DFT results

Mg4In3Ga (P4/mmm); r2SCAN; electronic density of states near the Fermi level (within about 0.2 eV) 0.340 states/eV per atom
orthorhombic AgSr<sub>4</sub> (#43); PBEsol; electronic density of states near the Fermi level (within about 0.2 eV) 0.917 states/eV per atom
tetragonal InPtMg<sub>2</sub>Sr (#107); LDA; electronic density of states near the Fermi level (within about 0.2 eV) 0.531 states/eV per atom
tetragonal Pt<sub>2</sub>Sc<sub>2</sub>Mg(100) surface (#127), slab thickness = 11.2 Å; r2SCAN (remark: doubtful); electronic density of states near the Fermi level (within about 0.2 eV) 0.756 states/eV per atom